{"formula": "polar-oriented GaN with Si3N4 overlayers", "case": "interstitial H (charge +1; 5.2 Å into the GaN from the interface at the N face (000-1) of GaN; nearest its centre are H at 0.0 Å, N at 1.0 Å and Ga at 1.9 Å) in a stack", "xc": "PBEsol on HSE06 geometries", "remark": "atoms' shifts narrowly missed their lab check; one small model of the interface", "defect-induced ΔEB(N 1s) (initial state, one atom 2.9 Å from the defect center, higher of 2 distinct values there) [eV]": 0.66, "defect-induced N 1s XPS binding energy shift in the initial-state approximation for the one atom of the lower-valued of 2 types located 3.0 Å from the center of the defect [eV]": 0.37, "defect-induced ΔEB(N 1s) (initial state, one atom 3.0 Å from the defect center, higher of 2 distinct values there) [eV]": 0.65, "initial-state contribution to the defect-induced Ga 2p binding-energy shift of an atom 3.1 Å from the defect's center [eV]": 0.43, "initial-state contribution to the defect-induced Ga 2p binding-energy shift of an atom 3.2 Å from the defect's center [eV]": 0.42, "initial-state contribution to the defect-induced N 1s binding-energy shift of an atom 3.2 Å from the defect's center [eV]": 0.36}
{"formula": "Si3N4 on the polar faces of Al0.25Ga0.75N", "case": "N vacancy (charge +3; 3.3 Å into the Al0.25Ga0.75N from the interface at the N face (000-1) of Al0.25Ga0.75N; nearest its centre are Al at 2.2 Å, Ga at 2.3 Å and Ga at 2.3 Å) in a stack", "xc": "PBEsol on HSE06 geometries", "remark": "atoms' shifts narrowly missed their lab check; one small model of the interface", "defect-induced ΔEB(N 1s) (initial state, one atom 3.3 Å from the defect center, higher of 2 distinct values there) [eV]": 0.87, "initial-state contribution to the defect-induced Ga 2p binding-energy shift of an atom 3.3 Å from the defect's center [eV]": 0.97, "initial-state contribution to the defect-induced N 1s binding-energy shift of an atom 3.4 Å from the defect's center [eV]": 0.86}
{"formula": "SiO2/Si3N4", "case": "Si dangling bond (backed by three N) with P in place of the Si (charge +1; spin moment 1 μB; 2.0 Å into the amorphous Si3N4 from the interface; nearest its centre are P at 0.0 Å, N at 1.6 Å and N at 1.6 Å) in a stack", "xc": "PBEsol on HSE06 geometries", "remark": "atoms' shifts narrowly missed their lab check; one small model of the interface", "defect-induced N 1s XPS binding energy shift in the initial-state approximation for the one atom of the lower-valued of 2 types located 1.6 Å from the center of the defect [eV]": 1.65, "defect-induced ΔEB(N 1s) (initial state, one atom 1.6 Å from the defect center, higher of 2 distinct values there) [eV]": 1.90, "initial-state contribution to the defect-induced N 1s binding-energy shift of an atom 1.7 Å from the defect's center [eV]": 1.76, "initial-state contribution to the defect-induced Si 2p binding-energy shift ΔEB, averaged over 2 atoms at a distance of 2.8 Å from the defect center [eV]": 0.85, "initial-state contribution to the defect-induced Si 2p binding-energy shift of an atom 3.0 Å from the defect's center [eV]": 0.85, "initial-state contribution to the defect-induced Si 2p binding-energy shift of an atom 3.1 Å from the defect's center [eV]": 0.84}